Computed values

Formula & System & Functional & Mean nearest-neighbour (NN) spacing [Å] & Film thickness t from the outermost nuclear positions [Å] & Smallest interatomic separation [Å] \\
\hline
tetragonal molybdenum digermanide(101) surface & t_film = 6.2 Å & PBE & 2.650 & 4.994 & 2.636 \\